Simulation summary

According to r²SCAN, Mg2Pd5Zn5 [C2/m, #12] has a resistivity times mean free path along worst axis of 16.7 ×10⁻¹⁶ Ω m². At the r2SCAN+rVV10 level, Rb2KPaS4 [P2/m, #10] shows a hole mass (along b) of 1.1 m_e, a hole mass (at 7° from c) of 1.4 m_e and a hole mass (at 7° from the normal to the bc plane) of 1.9 m_e. According to r²SCAN, Sb3O4F [P21/c] has a bulk modulus of 24 GPa. At the r²SCAN level, SrAg4Ge2 [Cmmm, #65] shows a colour CIELAB (L*) of 78, a colour CIELAB (a*) of -1, a colour CIELAB (b*) of 2 and a colour CIELAB (C*) of 2.